Al2AsSb (P-4m2), +3% biaxial strain in the (001) plane, other dimensions held by PBEsol → directional harmonic mean hole mass ⟨1/mh*⟩⁻¹ 0.149 m_0, E(ε) − E(0) 18.47 meV/atom, mean in-plane stress σ∥ (positive = tensile) 3.670 GPa